Co$_2$Cd$_2$Ge in No. 164 by DFT-PBEsol -> lowest q = 0 optical phonon frequency ν$_{opt}$ (minus sign if imaginary) 115.9 1/cm
Ga$_4$Al$_4$P$_3$As$_5$ in No. 8 by DFT (r2SCAN) -> theoretical density 4.050 g/cm³, ⟨d$_{NN}$⟩ 2.410 Å, unit-cell parameter a 13.12 Å, length of lattice vector b 3.959 Å, length of lattice vector c 13.70 Å, lattice parameter β (conventional cell) 100.1 degrees